Calculated properties

wet-etch step in which HF in water breaks the Si-O bond of the SiO2 cluster model Si(OH)F2-OSiH3, no added explicit water, 1 mol L⁻¹ etchant, associative reaction path by DLPNO-CCSD(T)/CBS//B3LYP-D4 plus ωB97M-V/SMD solvation (remark: this method missed its lab check) → free energy of the pre-reaction complex with respect to the isolated reactants at 25 °C 10.5 kJ mol⁻¹, G(TS1) − G(separated reactants) for Si–F bond formation with H transfer at 25 °C 107.5 kJ mol⁻¹, relative free energy ΔG of the adduct IM1 at 25 °C (separated reactants taken as zero) 6.7 kJ mol⁻¹, TS2 free energy referenced to the free reactants (H-transfer step, T = 25 °C) 102.7 kJ mol⁻¹, Gibbs energy ΔG of the 2nd intermediate (addition complex) relative to the infinitely separated reactants at 25 °C 23.8 kJ mol⁻¹, G_rel of the product complex (25 °C, reference: infinitely separated reactants) 2.4 kJ mol⁻¹
aqueous etch step in which H3PO4 breaks the Si-O bond of the Hf-silicate cluster Si(OH)3-OHf(OH)3, with 3 extra explicit water molecules and 1 M etchant, via an associative route by PBE0-D3(BJ)/SMD//B3LYP-D4 (remark: this method missed its lab check; includes the metal's uptake of water; the metal may hold too few waters; forms with a further bridge, which can be much lower, were left out) → free energy of the pre-reaction complex with respect to the isolated reactants at 25 °C -66.0 kJ mol⁻¹, G(TS1) − G(separated reactants) for Si–O bond formation with H transfer at 25 °C -3.3 kJ mol⁻¹, relative free energy ΔG of the adduct IM1 at 25 °C (separated reactants taken as zero) -5.0 kJ mol⁻¹, TS2 free energy referenced to the free reactants (H-transfer step, T = 25 °C) 3.2 kJ mol⁻¹, Gibbs energy ΔG of the 2nd intermediate (addition complex) relative to the infinitely separated reactants at 25 °C 1.7 kJ mol⁻¹, G(INT3, adduct) − G(separated reactants) at 25 °C -1.0 kJ mol⁻¹
solution-phase Si-Si bond oxidation of Si(OH)3-SiH(SiH3)2 (Si cluster model, oxidizer: H2O2, solvent: water), stepwise oxidative pathway, 1 M etchant, 3 added explicit waters by r2SCAN-D4/SMD//B3LYP-D4 (remark: this method missed its lab check) → free energy of the pre-reaction complex with respect to the isolated reactants at 25 °C 13.1 kJ mol⁻¹, relative free energy ΔG of the adduct IM1 at 25 °C (separated reactants taken as zero) 61.8 kJ mol⁻¹, TS2 free energy referenced to the free reactants (H-transfer step, T = 25 °C) 57.7 kJ mol⁻¹, Gibbs energy ΔG of the 2nd intermediate (addition complex) relative to the infinitely separated reactants at 25 °C 47.0 kJ mol⁻¹, Gibbs energy of the third transition state relative to the separated reactants (Si-O forms, Si-Si breaks, O-O breaks and 2 H transfers, 25 °C) 51.8 kJ/mol, G_rel of the product complex (25 °C, reference: infinitely separated reactants) -508.5 kJ mol⁻¹
rupture of the silicon–carbon bond of the low-k organosilicate model compound Si(OSiH3)2(OH)-CH3 by the NH2O⁻ anion in an aqueous medium, with 3 extra explicit water molecules and 1 M etchant, via an associative route by LC-ωPBE-D3(BJ)/SMD//B3LYP-D4 (remark: this method missed its lab check) → free energy of the pre-reaction complex with respect to the isolated reactants at 25 °C -16.5 kJ mol⁻¹, Gibbs energy of the first transition state relative to the separated reactants (2 Si-O bonds form and H transfer, 25 °C) 115.3 kJ/mol, G_rel of the intermediate (adduct, 25 °C, separated reactants as reference) 72.5 kJ mol⁻¹, ΔG‡(TS2) with respect to the separated reactants for Si–C scission with H transfer at 25 °C 135.2 kJ mol⁻¹, G_rel of the product complex (25 °C, reference: infinitely separated reactants) -88.4 kJ mol⁻¹
Si-C bond cleavage in aqueous solution at the corner Si(OH)-CH2 site of the otherwise H-capped Si4(CH2)6 cage (model cluster for SiC) by OH⁻, with 3 extra explicit water molecules and 1 M etchant, via an associative route by PBE0-D3(BJ)/SMD//B3LYP-D4 (remark: this method missed its lab check) → free energy of the pre-reaction complex with respect to the isolated reactants at 25 °C -0.2 kJ mol⁻¹, ΔG_TS1 relative to the sum of the isolated reactants (Si–O bond making, T = 25 °C) 94.6 kJ mol⁻¹, G_rel of the intermediate (adduct, 25 °C, separated reactants as reference) 87.0 kJ mol⁻¹, ΔG‡(TS2) with respect to the separated reactants for Si–C scission with H transfer at 25 °C 132.6 kJ mol⁻¹, G_rel of the product complex (25 °C, reference: infinitely separated reactants) -59.7 kJ mol⁻¹
aqueous cleavage of the Ge-Si bond of Ge(OH)-Si at a corner of a ten-atom cage cut from silicon and capped with H, as on a (111) face, with Si elsewhere (a cluster model of SiGe) by HF, with 3 extra water molecules treated explicitly, 1 mol L⁻¹ etchant, direct pathway involving no adduct by PBE0-D3(BJ)/SMD//B3LYP-D4 (remark: this method missed its lab check) → free energy of the pre-reaction complex with respect to the isolated reactants at 25 °C 13.6 kJ mol⁻¹, ΔG(25 °C) for separated reactants → TS (Ge–Si cleavage with Ge–F formation and 4 H transfers) 154.3 kJ mol⁻¹, G_rel of the product complex (25 °C, reference: infinitely separated reactants) 28.5 kJ mol⁻¹
Ge-Ge bond cleavage in Ge(GeH3)(OH)2-GeH3 (a cluster model of germanium) by OH⁻ in aqueous solution, no added explicit water, 1 mol L⁻¹ etchant, associative reaction path by PBE0-D3(BJ)/SMD//B3LYP-D4 (remark: this method missed its lab check; with so few waters the separated reactants lie too high, so the etchant seems too reactive) → free energy of the pre-reaction complex with respect to the isolated reactants at 25 °C -30.6 kJ mol⁻¹, G(TS1) − G(separated reactants) for Ge–O bond formation with H transfer at 25 °C 8.0 kJ mol⁻¹, relative free energy ΔG of the adduct IM1 at 25 °C (separated reactants taken as zero) -13.6 kJ mol⁻¹, ΔG(TS2, Ge–Ge cleavage) vs. separated reactants at 25 °C -1.1 kJ mol⁻¹, Gibbs free energy of the second intermediate (bond cleaved, new group on the central atom) relative to the separated reactants at 25 °C -8.0 kJ mol⁻¹, Gibbs free energy of TS3 (H transfer) relative to the separated reactants at 25 °C 21.4 kJ mol⁻¹
aqueous-phase Al–N bond scission in the AlN cluster model Al(OH)2(H2O)-NHAl(OH)2(H2O) by CH3COOH, with 3 extra explicit water molecules and 1 M etchant, route where the new group first attaches to the metal by LC-ωPBE-D3(BJ)/SMD//B3LYP-D4 (remark: this method missed its lab check; includes the metal's uptake of water; the metal may hold too few waters; forms with a further bridge, which can be much lower, were left out) → free energy of the pre-reaction complex with respect to the isolated reactants at 25 °C -15.9 kJ mol⁻¹, G(TS1) − G(separated reactants) for Al–O bond formation with H transfer at 25 °C -0.6 kJ mol⁻¹, free energy at 25 °C of the intermediate with the bond unbroken and a new non-aqua ligand on the metal centre, relative to the isolated reactants -25.9 kJ mol⁻¹, G_rel of the product complex (25 °C, reference: infinitely separated reactants) -67.7 kJ mol⁻¹